formula  space group  system  method  Bader charge on Os in the most stable configuration [e]  magnetic moment of the osmium atom in the minimum-energy configuration [μB]  relaxation volume Ω_rel of the lowest-energy state [Å3]  shortest Os-N distance in the lowest-energy state [Å]
Ta2N (tantalum nitride)  P-31m  osmium diffusion by exchange with a vacancy, occupying the Ta lattice site, associated with a missing Ta atom  r2SCAN meta-GGA  -0.38  0  -6.7  2.06